orthorhombic ZrSi (Cmcm), Si-rich by 0.2 at.% by PBEsol + dilute-defect thermodynamics (remark: the same calculation in r2SCAN missed its lab check on diffusion in compounds; a lower path may exist) → effective activation energy at 300 °C of diffusion by the Zr interstitial, formation plus migration (along b) 11.00 eV